First-principles data

Within HSE06 on r2SCAN geometries, an O atom (bonded to 1 In and 3 Zn; 3.28 Å from the defect) at an O vacancy holding one H (charge -1; as H on metal; the missing O was bonded to 1 In and 3 Zn; nearest metals Zn at 1.7 Å, Zn at 1.9 Å, In at 2.1 Å, Zn at 2.6 Å and Zn at 2.9 Å) in a-In-Zn-O (cation ratio In:Zn = 1:5) (remark: such values missed their lab check; a learned potential made the glass; it may ionize in a larger cell; metals trap two of the electrons, and in HSE06 such forms are almost never as stable as charge +1) is found to have a C_Q (e²qQ/h) of ¹⁷O of -2.33 MHz.
antiparallel 2L MgBr₂ at the AbC AcB → AbC BaC sliding midpoint (stacking notation starts at the bottom, capitals mark anions) was studied in HSE06-D3(BJ) on r2SCAN+rVV10 geometries (remark: not checked against measurements; sensitive to the layer spacing, which this method didn't relax), where its total energy relative to the AbC AcB stacking equals 13.61 meV per unit cell.
polar orthorhombic ZrO₂ (space group 29) with cation-site Nd at 6.25% and compensating O vacancies on 1.56% of the O sublattice ((111) thin film under +2% biaxial strain, one quasirandom Zr₃₀Nd₂O₆₃ supercell) was studied in DFT-PBEsol (remark: not checked against measurements), where its a lattice parameter equals 5.317 Å, its lattice parameter b equals 5.117 Å and its lattice constant c equals 5.140 Å.
A Zn atom (bonded to 4 O at 1.92 to 2.05 Å) in amorphous In-Ga-Zn oxide (In:Ga:Zn = 2:1:3) (defect-free, quenched sample 3) was studied in DFT-r2SCAN (remark: such values missed their lab check; a learned potential made the glass; the sign means little, as η is near 1), where its C_Q (e²qQ/h) of ⁶⁷Zn equals -17.9 MHz and its EFG tensor asymmetry equals 0.92.
F trapped at a vacancy of C in W2C in P-31m (the lowest of the inequivalent C sites, F next to 6 W and 1 C, including the vacancy's formation, F taken from HF with release of H2, removed C referred to the pure element) was studied in r2SCAN+rVV10 on rescaled r2SCAN geometries (remark: not checked against measurements), where its heat of solution without zero-point correction equals 2.68 eV and its solution energy E_sol with r²SCAN ZPE equals 2.62 eV.
Within r2SCAN+rVV10, polar orthorhombic Hf₀.₅Zr₀.₅O₂ (space group Pca2_1) with 6.25% of the cations replaced by Al and 6.25% by Ta ((001) film, 0% biaxial strain, Hf₁₄Zr₁₄Al₂Ta₂O₆₄ SQS cell, homogeneous polarization switching via the tetragonal phase) (remark: this method missed its lab check; the tetragonal structure is distorted; real films switch at far lower fields) is found to have an intrinsic coercive field from max. dE/dP along the path, forward switching of 10.4 MV/cm and an intrinsic switching field from the maximum slope of the energy path, backward of 11.8 MV/cm.
Within DFT-HSE06, a Ga dangling bond (backed by three As) with added F near the interface of HfO2 on GaAs(110) (0.9 Å into the GaAs from interface 2, the lower (110) face of GaAs against HfO2) (remark: one site in one model; shallow levels aren't counted; a lower structure may be missing; the passivant also bonds to other atoms) is found to have a q (E_VBM ≤ EF ≤ E_CBM, GaAs) of 0.00 e.
Within binary-encounter-Bethe (BEB) theory on G0W0 levels//ωB97X-D3(BJ), gaseous WH5 (name: tungsten pentahydride) (remark: not checked against measurements) is found to have a total electron-impact ionization cross section at 70 eV of 8.42 Å², a total electron-impact ionization cross section at 100 eV of 7.93 Å², a total electron-impact ionization cross section at 200 eV of 6.05 Å², a total electron-impact ionization cross section at 500 eV of 3.46 Å² and a total electron-impact ionization cross section at 1000 eV of 2.07 Å².
A surface O atom (bonded to 3 La, and to Si of the adsorbate; 0.6 Å above the adsorbate-free surface's top heavy atom) beside intact adsorbed SiMe2(NMe2)2 on clean hexagonal La₂O₃(0001) (surface coverage 0.83 nm⁻²) was studied in r2SCAN+rVV10, where its shortest O–La bond length equals 2.53 Å, its longest O–La bond length equals 2.57 Å and its substrate–adsorbate bond distance d(O–Si) equals 1.71 Å.
Within LAK on r2SCAN geometries, a Ga atom (with a share of the trapped electrons; neighbours O at 1.85, 1.95, 1.95 and 2.12 Å; nearest metal In at 2.74 Å; 1.94 Å from the defect) at an O vacancy with one H 2.4 Å away (charge -1; as H on metal; the missing O was bonded to 2 In, 1 Ga and 1 Zn; the metals nearest to the vacant site are In at 1.7 Å, Ga at 1.9 Å, Zn at 2.3 Å, In at 2.6 Å and Zn at 3.4 Å) in amorphous oxide with a metal composition of In:Ga:Zn = 1:3:6 (remark: such values missed their lab check; a learned potential made the glass; it may ionize in a larger cell; metals trap two of the electrons, and in HSE06 such forms are almost never as stable as charge +1) is found to have a ⁷¹Ga QCC (C_Q) of -11.8 MHz and an EFG tensor asymmetry of 0.30.
a rearranged form of bare C54-TiSi2(001), after adsorbing 3.8 F per nm² (1.57 nm² cell) was studied in RPBE//r2SCAN+rVV10 (remark: a rebuilt layer, which a real surface needn't reach), where its electronic work function equals 5.30 eV and its shift in work function (ΔΦ) caused by the surface modification equals 1.00 eV.
Within G0W0@ωB97X-D3(BJ)//ωB97X-D3(BJ), gaseous CoCp(C2H4) (name: (cyclopentadienyl)(ethylene)cobalt) (remark: not checked against measurements) is found to have a binding energy of the occupied level numbered 19 from the HOMO, degenerate sets counted once of 14.7 eV, a binding energy of the occupied level numbered 20 from the HOMO, degenerate sets counted once of 14.7 eV, a binding energy of the occupied level numbered 21 from the HOMO, degenerate sets counted once of 16.0 eV, a binding energy of the occupied level numbered 22 from the HOMO, degenerate sets counted once of 17.2 eV, a binding energy of the occupied level numbered 23 from the HOMO, degenerate sets counted once of 17.7 eV and a binding energy of the occupied level numbered 24 from the HOMO, degenerate sets counted once of 19.4 eV.
A Cl atom (in C6H18BiClSbSi2; bonded to Bi; accepting an H bond from O) of the adsorbed product of the step O-BiCl2* + Sb(SiMe3)3 → O-BiCl(Sb(SiMe3)2)* + SiMe3Cl (earlier: BiCl3 binds at O-H and loses Cl as HCl) on α-cristobalite SiO2(101) with 4.9 single silanols per nm² (coverage 0.61 per nm²) was studied in r2SCAN ΔSCF on r2SCAN+rVV10 geometries (remark: its lab check passed, but had no case like this; the product may have lower forms; less sure, as electrons probably drifted into a level that the hole pulls down), where its EB(Cl 2p3/2) (adsorbate-free surface E_vac = 0, calibrated to one experimental line) equals 203.98 eV.
Within collision theory for hard spheres 5 Å across, the exchange reaction VOCl₃(g) + AlH(CH₃)₂(g) → VH(O)Cl₂(g) + Al(CH₃)₂Cl(g) (remark: not checked against measurements; no saddle was found, and the real rate may be far lower) is found to have a base-10 logarithm of an upper limit to the limiting high-pressure rate constant k∞ in cm³ molecule⁻¹ s⁻¹ at 100 °C of -9.5, a base-10 logarithm of an upper limit to the limiting high-pressure rate constant k∞ in cm³ molecule⁻¹ s⁻¹ at 200 °C of -9.4, a base-10 logarithm of an upper limit to the limiting high-pressure rate constant k∞ in cm³ molecule⁻¹ s⁻¹ at 300 °C of -9.4 and a base-10 logarithm of an upper limit to the limiting high-pressure rate constant k∞ in cm³ molecule⁻¹ s⁻¹ at 400 °C of -9.3.
Within r2SCAN on HSE06 geometries, Cd replacing Si (CdSi) in 4H-SiC in #186 (4H polytype, charge -1, spin 1/2, on the hexagonal site of Si, about C1 symmetry, nucleus: C with 4 Si at 1.88 to 1.89 Å, 2.87 Å from the atom with the most spin) is found to have a spin density integrated over the atom's Voronoi cell of 0.075 electrons.
Within rev-vdW-DF2//r2SCAN+rVV10, the etch step (*Si)2(*SiCl)SiCl + Cl(g) → Si-Cl-Si, with the radical bridging the two atoms whose bond has parted (Cl• breaking the Si-Si dimer bond; doped with As; As in place of a subsurface Si, two bonds from the site) on Cl/Si(100)-(2×1) with Cl-Si-Si-Cl dimers (1.18 nm² slab model) (remark: not checked against measurements; a state is metallic, and so sensitive to the k-mesh; for very heavy doping, and the dopant's effect is uncertain by about 0.1 eV; without the halogen atom's spin-orbit coupling) is found to have a ΔE_rxn from isolated reactants to product of -1.45 eV.